Computed values

formula & symmetry & case & theory & remark & result \\
\hline
Ruddlesden-Popper Sr5Ti4O13 & - & (001) film at 0% biaxial strain, space group Ccce, the ideal Ruddlesden-Popper cell's axes a ≤ b & r²SCAN+rVV10 & not checked against measurements & lattice constant a 3.893 Å; lattice constant b 3.893 Å; lattice constant c 35.888 Å; volume per formula unit 271.91 Å³; mean bond angle at the anions that join octahedra 176.9 degrees \\
rutile MgF2 & P42/mnm & Al on Mg's site & DFT (r2SCAN) & - & Bader charge of the Al atom (defect charge +1) 2.65 e \\
amorphous GaZnO_x (Ga/Zn = 1/1) & - & Ga atom (neighbours O at 1.81, 1.84, 1.85 and 1.86 Å; nearest metal Ga at 3.05 Å; 4.64 Å from the defect) at an O vacancy (charge +1; the missing O was bonded to 2 Ga and 1 Zn; nearest metals Zn at 1.5 Å, Ga at 1.8 Å, Ga at 3.0 Å, Ga at 3.1 Å and Ga at 3.3 Å) & DFT (r2SCAN) & not checked against measurements; a learned potential made the glass; this method's Ga and In couplings were 30 to 70% too small in two measured radicals; the isotropic part lacks core polarization; this form is never the stable one in HSE06 & isotropic ⁶⁹Ga hyperfine coupling 25.6 MHz; principal ⁶⁹Ga hyperfine value (smallest in size) 24.2 MHz; principal ⁶⁹Ga hyperfine value (middle in size) 24.6 MHz; principal ⁶⁹Ga hyperfine value (largest in size) 28.1 MHz \\
NiSi$_2$ & - & open step along [11-2] on the (111) surface, fluorite structure, unreconstructed, terrace ending in a whole Si-Ni-Si layer, one layer high, from the vicinal (021) surface with terraces 3.8 Å wide, second lowest-energy edge termination in PBEsol at midway chemical potentials, whose least coordinated atom is Ni with 4 neighbours, with 1 fewer Si atom per period than the crystal and its terraces would have & LDA on rescaled PBEsol geometries & rough, as it depends on the slab's thickness; such dipoles came out smaller than the few measured ones & step dipole moment per period (positive if it lowers the work function) -0.010 D \\
β-Si$_3$N$_4$ & - & $\mathrm{B_{Si}}$–$\mathrm{H_{i}}$ pair, net spin 1 μB at charge -1 and 0 μB at charge -2, in a metastable form at charge -2 & hybrid DFT (HSE06) & one charge is never the lowest (negative U); it has rearranged away from the named sites; the pair isn't bound at some charges & mass-weighted displacement ΔQ between the charge states (-1/-2) 2.91 amu^½ Å; largest displacement of an atom between the charge states (-1/-2) 0.85 Å \\
Au_6 cluster on the clean GaAs(110) surface & - & lowest flat-lying form & r²SCAN+rVV10 & the flat form isn't level & shortest Au-Au distance within the cluster 2.62 Å; shortest distance to a surface As atom 2.42 Å; net Bader charge on the cluster -1.20 e; net Hirshfeld spin moment on the cluster 0.0 μB; adhesion energy against the free cluster frozen in this shape (positive if bound) 8.99 eV \\
Al & Fm$\bar{3}$m & P on Al's site at the intrinsic stacking fault on (111) & r²SCAN (VASP) & this method missed its lab check & change in the fault energy per 1% of sites (estimated for a dilute random solution) -7.8 mJ/m² \\
AuAl2 & Fm-3m & N trapped at a vacancy of Au, N next to 4 Al, including the vacancy's formation, N taken from NH3 with release of H2, removed Au referred to the pure element & RPBE on rescaled r²SCAN geometries & not checked against measurements & solution energy (without zero-point energy) 3.12 eV; solution energy (with zero-point energy from r2SCAN) 2.69 eV \\
amorphous phase of In-Ga-Zn-O with 2:1:1 cation stoichiometry & - & In atom (neighbours O at 2.05, 2.08, 2.16, 2.22 and 2.25 Å; nearest metal Zn at 3.02 Å; 2.57 Å from the defect) at interstitial H (charge +1; as a hydroxyl; nearest metals In at 2.6 Å, Ga at 2.6 Å, In at 2.6 Å, Ga at 2.6 Å and In at 2.9 Å) & HSE06 ΔSCF on r²SCAN geometries & not checked against measurements; a learned potential made the glass; includes a lasting rearrangement of the glass; without the cell's charged background, about 0.2 eV higher per unit of positive charge & core-level In 3d binding-energy shift (relative to its element's mean in the defect-free film) -0.03 eV \\
RhI3 & C2/m & - & r²SCAN+rVV10//rev-vdW-DF2 & not checked against measurements & harmonic enthalpy of formation at 298 K (from solid Rh and I2 gas at 1 bar) -0.643 eV/atom \\
(101) surface of α-cristobalite SiO$_2$ with a single-silanol density of 4.9 nm⁻² & - & C atom (in C4H10AlO4; bonded to 3 H and C; one of 2 alike) of the adsorbed product of the step O-AlMe(OiPr)* + O3 → O-AlMe(OCMe2-OOOH)* (earlier: AlMe2(OiPr) monomer binds at O-H and loses Me as CH4), coverage 0.61 per nm² & PBEsol ΔSCF on r²SCAN+rVV10 geometries & not checked against measurements; the product may have lower forms & core-level C 1s binding-energy shift (relative to C bonded to 3 H and C in gaseous AlMe2(OiPr)) 0.00 eV \\
Ni(PF$_3$)$_4$ adsorbed on the Si-precovered (2.6 nm⁻²), Ni/Si-terminated (111) surface of NiSi & - & 1.54 nm² cell & rev-vdW-DF2 & - & Ni-P bond length within the adsorbate 2.10 Å; F-P bond length within the adsorbate 1.58 Å \\
the gas-phase ion-pair formation e⁻ + NiCp(allyl) → NiCp⁺ + allyl⁻ + e⁻ & - & - & r²SCAN-D4//ωB97X-D3(BJ) & not checked against measurements & thermochemical threshold energy at 0 K 9.77 eV \\
Nb(CH$_3$O) on Si-terminated NbSi$_2$(10$\bar{1}$2) & - & - & rev-vdW-DF2 & - & net Bader charge on the adsorbate 0.73 e; work function change on adsorption (one adsorbate per 1.53 nm²) -0.57 eV; highest harmonic wavenumber of the adsorbate 2993 cm-1 \\
gas-phase dissociation HfBr(NMe2)3 → HfBr(NMe2)2 + NMe2 & - & - & PBE0-D3(BJ)//ωB97X-D3(BJ) & not checked against measurements & bond dissociation energy at 0 K 4.07 eV \\
gas-phase dissociative electron attachment e⁻ + GaMeEt → GaMe + C2H5⁻ & - & - & CCSD(T)//ωB97X-D3(BJ) & not checked against measurements & thermochemical threshold energy at 0 K 1.41 eV \\
electron-impact ion-pair formation from gas-phase CoCl$_2$(OH$_2$) producing CoCl$_2$⁻ and H$_2$O⁺ & - & - & ωB97M-V//ωB97X-D3(BJ) & not checked against measurements & thermochemical threshold energy at 0 K 10.64 eV \\
Te-doped GaAs (F-43m, 6.25% of As sites substituted, 1.4×10²¹ cm⁻³) & - & periodic array of neutral dopants, at the undoped r2SCAN lattice, no spin-orbit coupling & HSE06 on r²SCAN geometries & this method missed its lab check; the sampled k-points may miss some valleys & rise of the absorption edge (undoped host with as many electrons in jellium) 0.875 eV; optical effective mass (undoped host with as many electrons in jellium) 0.233 m_e; unscreened plasma energy (undoped host with as many electrons in jellium) 2.85 eV \\
clean molybdenum (110) versus OH-terminated amorphous Ta$_2$O$_5$ (4.7 OH/nm²) & - & initial uptake of MoCl5 with no inhibitor, precursor at 10 Pa & transition-state theory on optB88-vdW//r²SCAN+rVV10 (no better than guessing on published processes) & r2SCAN+rVV10 missed its lab check on sticking probabilities; first steps on ideal surfaces, not a film's selectivity; one patch of a glass that a learned potential made; the slab has a lower form; this approach missed its lab check on selectivity; uptake on Mo(110) may be too high; uptake on Ta2O5 may be too high & log10 of the uptake rate on Mo(110) over that on Ta2O5 (250 °C) 0.0; log10 of the uptake rate on Mo(110) over that on Ta2O5 (400 °C) 0.0; log10 of the uptake rate on Mo(110) over that on Ta2O5 (550 °C) 0.0 \\
hydroxylated wurtzite ZnO(0001) (5.6 bridging OH/nm²) & - & C atom (in C2F3O2; bonded to 2 O and C) of the adsorbed product of the step OH* + CF3COOH → O2CCF3* + H2O, coverage 0.92 per nm² & PBEsol ΔSCF on r²SCAN+rVV10 geometries & not checked against measurements; the slab has an unscreened polarization field; the product may have lower forms; less sure, as electrons probably drifted into a level that the hole pulls down & core-level C 1s binding-energy shift (relative to C bonded to 2 O and C in gaseous CF3COOH) -4.22 eV \\
the reaction SiH2Br* → SiH2* + Br* on Si-terminated ZrSi2(021) (axes c < a < b) & - & - & rev-vdW-DF2 & not checked against measurements & reaction energy (each species adsorbed separately) -0.70 eV \\
interstitial H in amorphous In-Ga oxide (In:Ga = 2:1) & - & 180-atom sample no. 8, Fermi level at the conduction band minimum, against ½H2 & HISS & a learned potential made the glass; not checked against measurements & formation energy at the most stable site (charge +1) -1.03 eV; formation energy at the most stable site (charge -1, counting only the hydride at -1) 0.59 eV \\
H2O adsorbed on a free monolayer of MoSe2 & - & coverage 0.66 per nm², intact & rev-vdW-DF2//r²SCAN+rVV10 & not checked against measurements & adsorption energy (negative if bound) -0.13 eV \\
Ca-Ti co-doped wurtzite AlN with 16.7% Ca and 16.7% Ti on the cation sites & - & (0001) film at +2% biaxial strain, one quasi-random Al32Ca8Ti8N48 cell & r²SCAN+rVV10 & - & effective coordination number of N 3.5; mean bond length of N 1.933 Å \\